Simulation summary

- low-density amorphous structure of InGaZnO4 at 5.24 grams per cubic centimetre, Ga atom (bonded to 4 O at 1.81 to 1.89 Å) (the 3rd highest in coupling of 3 such), pristine, quenched model 1: LAK on r2SCAN geometries (remark: such values missed their lab check; a learned potential made the glass) ⁷¹Ga quadrupole coupling constant (C_Q) -15.4 MHz